Calculated properties

At the DFT-HSE06 level, the Cu2Au7 (10-10) surface (space group P-62m) (6.7 Å thick) (remark: doubtful: it includes the strain energy of another functional's geometry) shows a surface energy of 1.04 J/m².

At the DFT-HSE06 level, SnLiSr (space group P-6m2) shows a calculated band gap of 0.00 eV.

At the r²SCAN+D3(BJ) level, the YB2C2 (101) surface (space group I4/mcm) (10.6 Å thick) shows a surface energy of 2.01 J/m².

At the DFT-r2SCAN level, PdNi2P (space group Cmcm) shows a density of states within about 0.2 eV of the Fermi level of 0.420 states/eV per atom.

At the DFT-r2SCAN level, an Al_Mg center in Ag2MgBa2 (space group P4/mbm) (site fraction 1/6) shows a lattice constant a of 8.541 Å, a lattice constant c of 4.577 Å, a mean distance from the doped site to its 4 nearest neighbours of 3.437 Å and a change in volume per atom of -1.055 %.

At the DFT-PBEsol level, a V_Mn (q = 0) center in AlAu5Mn (space group P4/mmm) (pure-element reservoirs, 28-atom supercell) shows a defect formation energy of 0.36 eV.

At the DFT-HSE06 level, Au6In3Sb2 (space group P21/c) shows a density of states within about 0.4 eV of the Fermi level of 0.275 states/eV per atom.

According to PET-OMat-S (machine-learned potential), Ni6Pt5Fe (space group Immm) has a bulk modulus of 181 GPa.